Ca3Pd2As4 (C2/m), (001) surface, 16.1 Å film / MACE-MPA-0 (machine-learned potential) / surface energy 0.55 J/m2
(100) RbAgGaF6 surface (#5), film thickness 8.6 Å / PBEsol / surface energy 0.27 J/m2
(100) CuCd2InS4 surface (#121), film thickness 8.5 Å / r2SCAN / surface energy 1.01 J/m2
(11-20) RaSr2S3 surface (#164), film thickness 8.7 Å / HISS (remark: doubtful: it includes the strain energy of another functional's geometry) / surface energy 0.76 J/m2
Mg5VO6 (C2/m), (010) surface, 9.0 Å film / r2SCAN / surface energy 2.32 J/m2
NbAu4 (I4/m), (110) surface, 13.5 Å film / HSE06 (remark: doubtful: it includes the strain energy of another functional's geometry) / surface energy 1.12 J/m2
(110) Ta3Nb4 surface (#139), film thickness 7.0 Å / r2SCAN / surface energy 2.36 J/m2
(10-10) Cs2CaCdI6 surface (#164), film thickness 7.1 Å / PBEsol / surface energy 0.06 J/m2
(100) PtSnSe surface (#29), film thickness 6.3 Å / HSE06 (remark: doubtful: it includes the strain energy of another functional's geometry) / surface energy 0.84 J/m2
(10-10) La2Zn3Al6 surface (#189), film thickness 13.4 Å / r2SCAN / surface energy 1.35 J/m2
(100) BaAl2Te4 surface (#125), film thickness 16.9 Å / PET-OMat-S (machine-learned potential) / surface energy 0.14 J/m2
ruthenium monoboride (RuB) (#187), (11-20)-oriented surface, film thickness 5.7 Å / optPBE-vdW / surface energy 3.09 J/m2